{"compound": "ZnF2(110)", "system": "reaction Zn(tfac)* + F* + Htfac(g) → Zn(tfac)2* + HF(g) (tfac = trifluoroacetylacetonate) at a top Zn atom (originally bonded to 5 F), 1.65 nm² cell", "method": "rev-vdW-DF2//r2SCAN+rVV10", "remark": "not checked against measurements; a state may be metastable", "reaction energy of the ligand's uptake [eV]": 0.49}
{"compound": "RhF6 + HCl → RhClF5 + HF (gas-phase protonolysis)", "method": "ωB97X-D3(BJ)", "Rh-Cl distance (new bond in the first product) [Å]": 2.37, "Rh-Cl Mayer bond order (new bond in the first product)": 0.64, "Hirshfeld charge on the Rh in the first product [e]": 0.86, "H-F distance (new bond in the second product) [Å]": 0.93, "H-F Mayer bond order (new bond in the second product)": 0.97}
{"compound": "tetragonal TiPbO3", "space_group": "#99", "system": "substitutional vanadium impurity at the Pb site, dopant-favourable growth limit, (Δμ_V, Δμ_Pb) = (-2.75, 0) eV with respect to the elements", "method": "r2SCAN with HSE06 band edges", "remark": "not checked against measurements", "formation energy with Fermi level at valence band top (charge +3) [eV]": -2.75, "formation energy with Fermi level at valence band top (charge +2) [eV]": -1.35, "formation energy with Fermi level at valence band top (charge +1) [eV]": -0.22, "formation energy with Fermi level at valence band top (charge 0) [eV]": 2.15, "formation energy with Fermi level in mid gap [eV]": 1.31}
{"compound": "clean Ru(0001)", "system": "one impact of a neutral 50 eV Ar atom, perpendicular impact on a slab at 0 K, lateral offsets of 0.77 Å from an uppermost Ru and 1.30 Å from Ru lying 2.0 Å below the top, depth positive below the highest host atom", "method": "r2SCAN molecular dynamics", "remark": "one trajectory, not a mean", "kinetic energy of the slab (at 130.2 fs) [eV]": 7.53, "kinetic energy of the slab (at 546.9 fs) [eV]": 6.88}
{"compound": "a single W adatom on bare WC(0001), ending in W", "method": "transition-state theory on rev-vdW-DF2 with r2SCAN+rVV10's prefactor", "remark": "the same calculation in r2SCAN+rVV10 missed its lab check on barriers", "rate per path of hopping in the easiest direction (25 °C) [s⁻¹]": 1300, "rate per path of hopping in the easiest direction (100 °C) [s⁻¹]": 93000, "rate per path of hopping in the easiest direction (250 °C) [s⁻¹]": 1.2e+07, "rate per path of hopping in the easiest direction (400 °C) [s⁻¹]": 1.7e+08}
{"compound": "amorphous In-Ga-Zn-O (In:Ga:Zn = 2:1:3)", "system": "In atom (neighbours O at 2.08, 2.08, 2.15, 2.23 and 2.25 Å; nearest metal Ga at 2.91 Å; 2.35 Å from the defect) at an O vacancy (charge +2; the missing O was bonded to 2 In and 1 Zn; nearest metals In at 2.3 Å, In at 2.5 Å, Zn at 2.8 Å, Ga at 2.9 Å and Ga at 3.0 Å)", "method": "r2SCAN ΔSCF", "remark": "not checked against measurements; a learned potential made the glass; without the cell's charged background, about 0.2 eV higher per unit of positive charge", "core-level In 3d binding-energy shift (relative to its element's mean in the defect-free film) [eV]": 0.25}
{"compound": "amorphous In-Ga-Zn-O (In:Ga:Zn = 2:3:1)", "system": "O atom (neighbours Ga at 1.87 Å (which has 4 O), In at 2.20 Å (6 O), Zn at 2.22 Å (5 O), In at 2.24 Å (6 O)), quenched, defect-free, sample ID 7", "method": "LAK ΔSCF on r2SCAN geometries", "remark": "not checked against measurements; a learned potential made the glass", "core-level O 1s binding-energy shift (relative to its element's mean in the defect-free film) [eV]": -0.15}
{"compound": "the reactant complex of the gas-phase protolysis Hf(N(CH3)2)3Cp + CH3OH → Hf(N(CH3)2)2(CH3O)Cp + HN(CH3)2", "system": "singlet", "method": "PW6B95-D3(BJ)//ωB97X-D3(BJ)", "remark": "not checked against measurements", "enthalpy at 298 K relative to the separated reactants [kJ/mol]": -29.0}
{"compound": "bixbyite In2O3", "system": "N_{O}–Mo_{In}, charge +2, C1 symmetry, local vibrational mode: the highest of 4 found about its light atoms, mainly a stretch of Mo-N", "method": "DFT (r2SCAN)", "remark": "its lab check passed, but had no case like this", "harmonic wavenumber [cm-1]": 920, "harmonic wavenumber (¹⁵N in place of ¹⁴N at the defect's N) [cm-1]": 894}
{"compound": "amorphous In-Ga-Zn-O (In:Ga:Zn = 1:2:1)", "system": "In atom (neighbours O at 2.08, 2.16, 2.17, 2.23 and 2.27 Å; nearest metal Ga at 2.93 Å; 3.03 Å from the defect) at an O vacancy (charge +2; the missing O was bonded to 1 In, 1 Ga and 1 Zn; nearest metals Ga at 1.9 Å, Zn at 2.1 Å, In at 3.0 Å, In at 3.1 Å and In at 3.4 Å)", "method": "LAK ΔSCF on r2SCAN geometries", "remark": "not checked against measurements; a learned potential made the glass; the structure isn't a minimum in HSE06; includes a lasting rearrangement of the glass; without the cell's charged background, about 0.2 eV higher per unit of positive charge", "core-level In 3d binding-energy shift (relative to its element's mean in the defect-free film) [eV]": 1.10}
{"compound": "wurtzite GaN", "space_group": "P63mc", "system": "Mn on Ga's site next to a vacancy of N, charge +1, spin 2, about Cs symmetry, nucleus: Ga with 4 N at 1.94 to 1.96 Å, 3.13 Å from the atom with the most spin, mean of 2 alike", "method": "hybrid DFT (HSE06)", "remark": "the isotropic part lacks core polarization", "principal ⁶⁹Ga hyperfine value (smallest in size) [MHz]": 14.5, "principal ⁶⁹Ga hyperfine value (middle in size) [MHz]": 15.2, "principal ⁶⁹Ga hyperfine value (largest in size) [MHz]": 18.1}
{"compound": "gaseous TeH(OtBu)", "system": "name: (tert-butoxo)hydridotellurium", "method": "binary-encounter-Bethe (BEB) theory on G0W0 levels//ωB97X-D3(BJ)", "remark": "not checked against measurements", "electron-impact ionization rate coefficient (Maxwellian electrons, kT = 2 eV) [m³/s]": 7.9e-16, "electron-impact ionization rate coefficient (Maxwellian electrons, kT = 3 eV) [m³/s]": 5.2e-15, "electron-impact ionization rate coefficient (Maxwellian electrons, kT = 5 eV) [m³/s]": 3e-14, "electron-impact ionization rate coefficient (Maxwellian electrons, kT = 10 eV) [m³/s]": 1.4e-13}
{"compound": "gaseous SiF2(NMe2)", "system": "name: (dimethylamido)difluorosilicon", "method": "binary-encounter-Bethe (BEB) theory on G0W0 levels//ωB97X-D3(BJ)", "remark": "not checked against measurements", "electron energy at the peak of the ionization cross section [eV]": 85}
{"compound": "Si2CN4", "space_group": "#41", "system": "Ta_{Si} defect", "method": "DFT (r2SCAN)", "distance from the Ta atom to its nearest neighbour, N (charge -2) [Å]": 1.89, "displacement of the Ta atom from the lattice site (charge -2) [Å]": 0.57, "distance from the Ta atom to its nearest neighbour, N (charge -3) [Å]": 1.98, "displacement of the Ta atom from the lattice site (charge -3) [Å]": 0.23}
{"compound": "amorphous indium-zinc oxide (1:5 In:Zn)", "system": "Zn atom (bonded to 4 O at 1.88 to 2.17 Å) (the lower in coupling of 2 such), quenched, defect-free, sample ID 4", "method": "HSE06 on r2SCAN geometries", "remark": "such values missed their lab check; a learned potential made the glass", "quadrupole coupling C_Q of ⁶⁷Zn [MHz]": -38.7}
{"compound": "aluminum-doped cubic-phase ZnS (F-43m) (Al on 1.56% of Zn sites, 4.0×10²⁰ Al atoms per cm³)", "system": "neutral dopants on a regular lattice, r2SCAN cell of the dopant-free crystal, SOC off", "method": "LAK on r2SCAN geometries", "remark": "the same calculation in HSE06 missed its lab check", "theoretical change in the band gap (undoped host with as many electrons in jellium) [eV]": -0.001, "rise of the absorption edge (undoped host with as many electrons in jellium) [eV]": 0.741, "optical effective mass (undoped host with as many electrons in jellium) [m_e]": 0.375, "unscreened plasma energy (undoped host with as many electrons in jellium) [eV]": 1.21}
{"compound": "monoclinic HfO2(001) hydroxylated to 7.6 bridged OH groups/nm²", "system": "C atom (in C11H24HfN3; bonded to 3 H and N; C-N 1.47 Å; one of 2 alike) of reacted HfCp(NMe2)3 (turned into C11H24HfN3 (with H from the slab, on Hf and O)), surface concentration Γ = 0.95 nm⁻²", "method": "PBEsol ΔSCF on r2SCAN+rVV10 geometries", "remark": "not checked against measurements; other products may be lower", "core-level C 1s binding-energy shift (relative to C bonded to 3 H and N in gaseous HfCp(NMe2)3) [eV]": -0.45}
{"compound": "TaBr3F2 + HF → TaBr2F3 + HBr (gas-phase protonolysis)", "method": "PW6B95-D3(BJ)//ωB97X-D3(BJ)", "remark": "the same calculation in ωB97M-V missed its lab check on transition metals' reaction enthalpies", "reaction enthalpy at 298 K [kJ/mol]": -25.5}
{"compound": "Ga dangling bond with three N back-bonds plus an added H atom near the interface between Si3N4 and the polar faces of Al0.25Ga0.75N", "system": "0.6 Å from interface 1 on the Al0.25Ga0.75N side, metal-face Al0.25Ga0.75N(0001) in contact with Si3N4", "method": "HISS", "remark": "one site in one model; a lower structure may be missing; not checked against measurements", "binding energy (positive if bound) relative to a free H atom (Fermi level at mid-gap of Al0.25Ga0.75N) [eV]": 2.50}
{"compound": "(2×2) phase of fcc-site O on Ir(111) at 1/4 ML coverage", "system": "Br atom (in Br3Ti; bonded to Ti) of reacted TiBr4 (split into Br3Ti (on Ir and O) and Br (on Ir)), surface concentration Γ = 0.98 nm⁻²", "method": "r2SCAN ΔSCF on r2SCAN+rVV10 geometries", "remark": "not checked against measurements; other products may be lower", "core-level Br 3d5/2 binding-energy shift (relative to Br bonded to Ti in gaseous TiBr4, after adding the adsorbate-free surface's work function) [eV]": -2.41, "initial-state part of the Br 3d5/2 shift (relative to Br bonded to Ti in gaseous TiBr4, after adding the adsorbate-free surface's work function) [eV]": -0.68, "final-state (screening) part of the Br 3d5/2 shift (relative to Br bonded to Ti in gaseous TiBr4, after adding the adsorbate-free surface's work function) [eV]": -1.73}
{"compound": "BN", "space_group": "#216", "system": "Ag_{i} defect", "method": "DD-RSH-CAM", "remark": "a lower state may be missing; not converged with the cell's size; less sure for a partly filled d or f shell; the guest may have taken a host atom's site; this method missed its lab check", "transition level above valence band (+2/+1) [eV]": 1.47, "transition level below conduction band (+2/+1) [eV]": 5.07, "transition level above valence band (+1/-1) [eV]": 3.38, "transition level below conduction band (+1/-1) [eV]": 3.16, "transition level above valence band (-1/-3) [eV]": 6.17, "transition level below conduction band (-1/-3) [eV]": 0.38}
{"compound": "F on an interstitial site of the Al-terminated θ-CuAl2(001) / N-terminated WC-type TaN(0001) coincidence interface", "system": "1.08 nm² of interface per solute atom, surface cell ratio 3:15, relative rotation 15°, residual TaN strain 0.1% / -3.7%", "method": "RPBE", "remark": "the same calculation in r2SCAN missed its lab check; an idealized interface, with no sites tried inside the TaN; it's nearly two separate defects in one place; the fracture surfaces are metastable; the conductor would break within itself first", "Rice-Wang change in the work of separation per solute atom (negative if embrittling) (solute on the TaN fracture surface) [eV]": -1.72}
{"compound": "AlMo3", "space_group": "#223", "system": "Ta_{Mo} defect", "method": "optB86b-vdW on r2SCAN geometries", "remark": "not checked against measurements", "solution energy (against bulk Ta and bulk Mo) [eV]": -0.10}
{"compound": "amorphous In-Ga-Zn oxide (In:Ga:Zn = 5:1:6)", "system": "In atom (neighbours O at 2.05, 2.08, 2.12, 2.18 and 2.21 Å; nearest metal In at 3.03 Å; 2.67 Å from the defect) at interstitial H (charge +1; as a hydroxyl; nearest metals In at 2.6 Å, In at 2.7 Å, In at 2.7 Å, Zn at 2.9 Å and Ga at 2.9 Å)", "method": "DFT (r2SCAN)", "remark": "such values missed their lab check, which had only other elements; a learned potential made the glass; includes a lasting rearrangement of the glass", "quadrupole coupling C_Q of ¹¹⁵In [MHz]": -250, "field-gradient asymmetry η": 0.38}